Calculated properties

Crystal & Symmetry & Case & Functional & Remark & Result & experiment \\
\hline
Sc4RhPt2Zn & #166 & - & HSE12s & - & D(E) averaged from about 0.2 eV below to about 0.2 eV above EF 0.391 states/eV per atom & - \\
NaMnCl3 & R-3 & - & HSE06 hybrid DFT & - & largest local magnetic moment (spin contribution) 4.629 Bohr magnetons & - \\
Zr2CrZn & P4/mmm & - & r2SCAN+rVV10 & doubtful: a missing or small moment may come from starting with too little spin, or none & formation energy per atom 0.0 eV per atom & - \\
Ti2SiAsTe2 & #115 & - & DFT-LDA & - & softest optical mode frequency at q = 0 (negative if unstable) 72.50 1/cm & - \\
La3ZnIn2 & #123 & - & DFT (PBEsol) & - & stiffness matrix element C33 66.24 GPa; stiffness matrix element C44 39.64 GPa; VRH Poisson's ratio 0.306; aggregate compressional wave velocity VP 3.431 km s⁻¹; speed of sound (shear waves, polycrystal) 1.812 km s⁻¹; Debye temperature ΘD from the average sound velocity 198.7 K & - \\
A15 Nb3Si & - & Mo_Si, 1 out of 8 & PET-OMat-S (machine-learned potential) & - & substitution energy 1.2 eV & - \\
Ti2TaMoCo12 & #42 & - & PET-OMat-S (machine-learned potential) & - & formation energy per atom -0.2 eV per atom & - \\
Sc2PdAu & #123 & (110) face, 4.7 Å slab & HISS & - & D(E) averaged from about 0.2 eV below to about 0.2 eV above EF 0.658 states/eV per atom & - \\
Ti2NbZn & #123 & Ta_Nb, 1 out of 8 & mBEEF & - & D(E) averaged from about 0.4 eV below to about 0.4 eV above EF 0.984 states/eV per atom & - \\
Fe2B & #140 & (100) face, 10.0 Å slab & r2SCAN meta-GGA & doubtful & work function 3.4 eV & Fe2B (I4/mcm): work function = 3.3 eV \\
MgPt2Ni & #139 & (100) face, 7.8 Å slab & DFT (PBEsol) & - & total magnetic moment per atom 0.2 μB/atom & - \\
TiS2 & C2/m & sheet, 2 layers & HSE06+D3(BJ) & - & computed smallest valence-to-conduction band gap at the same k-point 1.155 eV & - \\
Hf3S5Te & #157 & V_Te^{0}, periodic cell with 54 atoms & r2SCAN+D3(BJ) & - & average outward relaxation of the first-neighbor shell around the defect 0.258 angstrom; maximum change in position of a host atom 0.259 angstrom & - \\
CuGeNO & Pmc21 & - & PET-OMAD-S (machine-learned potential) & - & cell volume per atom 13 A^3/atom & - \\
NaIrS2 & #166 & Sb_S, 1 out of 26 & r2SCAN meta-GGA & - & a 3.664 angstrom; cell length c 18.61 angstrom; average distance from the impurity site to the 3 nearest atoms 2.563 angstrom; per-atom volume change ΔV/V0 1.607 % & - \\
La5Lu3Si8O28 & #1 & - & DFT (PBEsol) & - & speed of sound (shear waves, polycrystal) 2.809 km s⁻¹; Debye temperature ΘD from the average sound velocity 401.4 K & - \\